AgCl(110) (Fm-3m)/Al2O3(100) (C2/m) was studied in r2SCAN+rVV10 with HSE06 band edges, where its valence offset (film less substrate) equals 1.71 eV and its conduction offset (film less substrate) equals -2.57 eV. KCl(100) (Fm-3m)/TbNiSb(110) (F-43m), lattice match 3 was studied in r2SCAN+rVV10 with HSE06 band edges (remark: 4f levels left out), where its valence offset (film less substrate) equals -4.67 eV and its conduction offset (film less substrate) equals 1.47 eV. CaMg2N2(10-11) (P-3m1)/CdCN2(01-12) (R-3m) was studied in r2SCAN+rVV10 with HSE06 band edges, where its valence offset (film less substrate) equals 0.631 eV and its conduction offset (film less substrate) equals 0.340 eV. Within r2SCAN+rVV10 with HSE06 band edges, Fm-3m CdF2(110) on Pnma Bi2S3(100) is found to have a valence offset (film less substrate) of -3.37 eV and a conduction offset (film less substrate) of 0.232 eV.